Simulation summary

Q: What does r2SCAN+D3(BJ)-ATM give for a neutral hafnium vacancy (Vac_Hf) (site 2 of 2) in Hf₂TiVO₈ in Pmmm (cell size N_atoms = 36)?
A: The net spin moment of the cell is 1 μB and the largest spin moment on one atom is 0.485 μB.

Q: What does DFT (PBEsol) give for a neutral aluminum vacancy (VAl) in Ta₃Ru₂Al in P4/mmm (24-atom host supercell, chemical potentials taken from the elemental phases)?
A: The formation energy is 2.99 eV.

Task: estimate the DFT (r2SCAN) result for Heusler MgNi₂In(110) surface (8.6 Å thick film).
Answer: surface energy 1.22 J/m²

Task: estimate the DFT (LDA) result for Sc₆In₂O(111) surface in Fm3̄m (10.3 Å thick film) (remark: doubtful: it includes the strain energy of another functional's geometry).
Answer: surface energy 1.49 J/m²